K4TiO4 (P-1) / r2SCAN shifted to the HSE06 gap / refractive index at 589 nm (at 32° from c): 1.69 / refractive index at 589 nm (at 7° from b): 1.70 / refractive index at 589 nm (at 27° from a): 1.71